Simulation summary

Task: estimate the DFT (PBEsol) result for AgZn5 in F-43m.
Answer: B0 100 GPa

Task: estimate the DFT (PBEsol) result for CoAu2In2 in P3m1, #156.
Answer: B0 115 GPa

Task: estimate the SG4 result for K2CdPb in Cmcm, #63.
Answer: B0 13 GPa

Q: What does DFT (PBEsol) give for CsRb3Gd4S8 in R-3m?
A: The B0 is 44 GPa.

Q: What does DFT (PBEsol) give for KHSe in P21/m, #11 (using the RbHSe cell parameters)?
A: The B0 is 7 GPa.

Task: estimate the PET-OMat-S (machine-learned potential) result for Mn3Co3Pt2Ni2 in P4mm, #99.
Answer: B0 180 GPa

Q: What does MACE-MPA-0 (machine-learned potential) give for Cd3Hg2ZnS6 in P3m1?
A: The B0 is 51 GPa.

Q: What does hybrid DFT (HSE06) give for Cd3BeSe4 in R3m?
A: The B0 is 54 GPa.